Simulation summary

With r2SCAN+rVV10, we obtain for monoclinic C14H9CuNO5 (P21, #4) an on-site magnetic moment m_Cu of 0.69 μ_B.
With r2SCAN+rVV10, we obtain for monoclinic UOIBr (Pc, #7) an on-site magnetic moment m_U of 1.58 μ_B and an on-site magnetic moment m_O of -0.06 μ_B.
Calculations on LaCeSi (I4/mmm) with r2SCAN yield an on-site magnetic moment m_La of 0.17 μ_B, an on-site magnetic moment m_Ce of 0.74 μ_B and an on-site magnetic moment m_Si of -0.05 μ_B.
With r2SCAN+rVV10, we obtain for tetragonal Eu2Ba2SbAsO (I4mm, #107) an on-site magnetic moment m_Eu of 6.64 μ_B, an on-site magnetic moment m_Sb of -0.06 μ_B, an on-site magnetic moment m_As of -0.07 μ_B and an on-site magnetic moment m_O of -0.08 μ_B.
With r2SCAN, we obtain for monoclinic AgK2RbF6 (P21/c, #14) an on-site magnetic moment m_Ag of 0.96 μ_B.
Calculations on KCeNpS4 (Imma) with r2SCAN+rVV10 yield an on-site magnetic moment m_Ce of 0.88 μ_B and an on-site magnetic moment m_Np of 3.04 μ_B.
With r2SCAN+U+rVV10, we obtain for monoclinic TiRbCs2Cl6 (C2/m, #12) an on-site magnetic moment m_Ti of 0.83 μ_B.
Calculations on cubic GaTaMn2 (Fm-3m, #225) with r2SCAN yield an on-site magnetic moment m_Mn of 3.13 μ_B, an on-site magnetic moment m_Ta of -0.82 μ_B and an on-site magnetic moment m_Ga of -0.06 μ_B.
Calculations on rhombohedral ZrNp3Na3S8 (R-3m, #166) with r2SCAN yield an on-site magnetic moment m_Np of 3.62 μ_B and an on-site magnetic moment m_Zr of 0.08 μ_B.
Calculations on triclinic PuNp6O12 (P-1, #2) with r2SCAN+U yield an on-site magnetic moment m_Pu of 4.33 μ_B.
With r2SCAN, we obtain for hexagonal Rh3Fe2Sr (P6/mmm, #191) an on-site magnetic moment m_Sr of -0.08 μ_B, an on-site magnetic moment m_Fe of 3.28 μ_B and an on-site magnetic moment m_Rh of 0.60 μ_B.
With r2SCAN, we obtain for monoclinic NpCuSe2 (P21/c, #14) an on-site magnetic moment m_Np of 3.75 μ_B.
Calculations on trigonal NpBaNaBr6 (P-31c, #163) with r2SCAN+U yield an on-site magnetic moment m_Np of 3.78 μ_B.
Calculations on monoclinic GaAg2Ba8 (Cm, #8) with r2SCAN yield an on-site magnetic moment m_Ga of -0.12 μ_B.
Calculations on monoclinic FeMnLaCaO6 (Pc, #7) with r2SCAN+U yield an on-site magnetic moment m_Mn of 2.78 μ_B and an on-site magnetic moment m_Fe of 3.92 μ_B.
Calculations on tetragonal Zn15Cu4Mn (P4/mmm, #123) with r2SCAN yield an on-site magnetic moment m_Mn of 3.49 μ_B.
With r2SCAN+rVV10, we obtain for monoclinic SnEuI4 (C2/m, #12) an on-site magnetic moment m_Eu of 6.92 μ_B.
With r2SCAN, we obtain for CoNi5Ga2 (Pbam) an on-site magnetic moment m_Co of 1.86 μ_B.
Calculations on Fe3Ru (P4/mmm) with r2SCAN yield an on-site magnetic moment m_Ru of 0.54 μ_B.
Calculations on NpFeRh2 (P4/mmm) with r2SCAN yield an on-site magnetic moment m_Np of -3.08 μ_B, an on-site magnetic moment m_Fe of 3.14 μ_B and an on-site magnetic moment m_Rh of 0.45 μ_B.
With r2SCAN, we obtain for hexagonal SnPtGd (P-62m, #189) an on-site magnetic moment m_Gd of 7.07 μ_B.
Calculations on monoclinic rubidium vanadium(III) diphosphate (P21/c, #14) with r2SCAN+U yield an on-site magnetic moment m_V of 1.54 μ_B.
Calculations on EuAgMo2O8 (I-4) with r2SCAN yield an on-site magnetic moment m_Ag of -0.07 μ_B and an on-site magnetic moment m_Eu of 6.07 μ_B.
Calculations on FePd8 (I4/mmm) with r2SCAN yield an on-site magnetic moment m_Fe of 3.60 μ_B.
Calculations on triclinic FeMn23O32 (P-1, #2) with r2SCAN+U yield an on-site magnetic moment m_Fe of -3.92 μ_B.
Calculations on K3Li2NbF9 (P-3m1) with r2SCAN yield an on-site magnetic moment m_Nb of 0.48 μ_B.
With r2SCAN, we obtain for tetragonal In2Y2Sr (P4/mbm, #127) an on-site magnetic moment m_Y of 0.14 μ_B.
Calculations on Hf5Mn4Co (P4/mmm) with r2SCAN yield an on-site magnetic moment m_Co of -1.16 μ_B.
Calculations on tetragonal PdFe2Ta (P4/mmm, #123) with r2SCAN yield an on-site magnetic moment m_Ta of -0.70 μ_B, an on-site magnetic moment m_Fe of 2.16 μ_B and an on-site magnetic moment m_Pd of -0.08 μ_B.
Calculations on monoclinic Fe4NiMgO8 (C2/m, #12) with r2SCAN+U yield an on-site magnetic moment m_Ni of 1.64 μ_B.
Calculations on monoclinic RuMn2Se4 (C2/m, #12) with r2SCAN yield an on-site magnetic moment m_Mn of 4.02 μ_B and an on-site magnetic moment m_Ru of -0.15 μ_B.
Calculations on monoclinic CuNa2P4O12 (C2/c, #15) with r2SCAN+U yield an on-site magnetic moment m_Cu of 0.77 μ_B.